First-principles data

gas-phase abstraction Si(CH3)3(N(CH3)2) + Br → Si(CH3)3(N(CH2)(CH3)) + HBr / r²SCAN-D4//ωB97X-D3(BJ) / heat of reaction ΔH at 298 K: -4.4 kJ mol⁻¹
insertion channel of the gas-phase SiHCl + Ta(CH3)3Cl2 reaction leading to Ta(SiHCl2)(CH3)3Cl / r²SCAN-D4//ωB97X-D3(BJ) (remark: the same calculation in ωB97M-V missed its lab check on transition metals' reaction enthalpies) / heat of reaction ΔH at 298 K: -134.0 kJ mol⁻¹
gas-phase metathesis (C5H5)2MoH2 + SiCl4 → (C5H5)2MoHCl + SiHCl3 / ωB97M-V//ωB97X-D3(BJ) (remark: not checked against measurements) / heat of reaction ΔH at 298 K: 27.6 kJ mol⁻¹ / free enthalpy of reaction ΔrG at 100 °C and 1 bar: 21.4 kJ mol⁻¹ / free enthalpy of reaction ΔrG at 200 °C and 1 bar: 20.0 kJ mol⁻¹ / free enthalpy of reaction ΔrG at 300 °C and 1 bar: 18.7 kJ mol⁻¹ / free enthalpy of reaction ΔrG at 400 °C and 1 bar: 17.4 kJ mol⁻¹
insertion channel of the gas-phase SiF2 + Sn(CH3)4 reaction leading to Sn(SiF2CH3)(CH3)3 / PBE0-D3(BJ)//ωB97X-D3(BJ) / heat of reaction ΔH at 298 K: -190.3 kJ mol⁻¹